Computed values

[r²SCAN+D3(BJ)] Ag3AuTeSe (space group Cm): hole mass (harmonic mean over directions) = 0.339 m_e, highest zone-centre vibration of the computed cell = 221.2 cm⁻¹
[LDA] Mo2CSi (space group Pmm2): density of states within about 0.2 eV of the Fermi level = 0.480 states/eV per atom, mean Fermi velocity = 4.119 10⁵ m/s
[LDA] YAgSe2 (space group P-3m1) (remark: without LO-TO splitting): highest zone-center phonon = 207 cm⁻¹
[PBEsol] Ag6AsPS8 (space group Pm), ε_[100] = -1.6%, uniaxial: lowest optical phonon at the zone centre (negative if imaginary) = 20.77 cm⁻¹
[OFR2] CaSnS2 (space group P4/mmm), fixed CaSnSe2 cell (remark: doubtful: the gap is so narrow that the bands may be crossed or inverted): theoretical smallest direct gap = 0.089 eV
[PBEsol] Sn2PbSiO8 (space group Cmm2): electron effective mass = 0.16 electron masses
[LDA] ruthenium monoboride (space group I41md): volume = 9.8 Å³ per atom
[PBEsol] BaSrGaGe (space group Amm2): bulk modulus = 31 GPa
[PBEsol] ordered In0.5Ga0.5Sb (space group P3m1): volume = 31.5 Å³ per atom
[PBEsol] ScTiNi2 (space group P4/mmm): bulk modulus = 138 GPa
[PBEsol] LaHf2Zn3In6 (space group C2/m): volume = 20.8 Å³ per atom
[LDA] Tl2Au4SbBi (space group Fmmm) (remark: doubtful): density of states within about 0.2 eV of the Fermi level = 0.426 states/eV per atom